[LAK on r²SCAN geometries] amorphous multicomponent oxide with In, Ga and Zn cations in a mole ratio of 1:4:1, Ga atom (neighbours O at 1.81, 1.81 and 1.87 Å; nearest metal Ga at 3.14 Å; 1.75 Å from the defect) with the most spin in its sphere at an O vacancy (charge +1; the missing O was bonded to 3 Ga; nearest metals Ga at 1.7 Å, Ga at 2.1 Å, Ga at 2.4 Å, Ga at 3.4 Å and In at 3.6 Å) (remark: not checked against measurements; a learned potential made the glass; the isotropic part lacks core polarization; this form is never the stable one in HSE06): isotropic hyperfine parameter for ⁶⁹Ga = 1028 MHz, ⁶⁹Ga principal hyperfine coupling (smallest in magnitude) = 972 MHz, ⁶⁹Ga HFC tensor principal value of intermediate magnitude = 973 MHz, principal ⁶⁹Ga hyperfine coupling constant of largest magnitude = 1138 MHz